Simulation summary

[r2SCAN] NiCu₂BS₄ in I4̄: ⟨V_Bader⟩(Cu) = 12.8 Å^3, ⟨V_Bader⟩(Ni) = 12.0 Å^3, ⟨V_Bader⟩(B) = 3.8 Å^3, ⟨V_Bader⟩(S) = 20.7 Å^3
[r2SCAN+rVV10] RbUO3I in P21/m: electron effective mass m_e* along the b direction = 7.2 m0